a stack of two identically oriented GaSe monolayers with a lateral offset midway between those of AbbA BccB and AbbA CaaC (compressed along the stacking direction at 8 GPa, stacking written bottom first, anions in caps) was studied in HSE06-D3(BJ) on r2SCAN+rVV10 geometries (remark: not checked against measurements; sensitive to the layer spacing, which this method didn't relax), where its ΔE/ΔH relative to the AbbA BccB stacking equals 92.30 meV per unit cell.
Ge diffusion along the Rh(111)/Ti-terminated TiN(111) coincidence interface (coincidence-site match of 16:13 surface cells, θ = 13.9°, TiN strain -0.4%, -0.4%) was studied in GGA-PBEsol (remark: the same calculation in r2SCAN missed its lab check; an idealized interface; metastable, as the host can rebuild around the defect), where its solute segregation energy from the preferred site in bulk rhodium (negative for binding) equals -0.11 eV.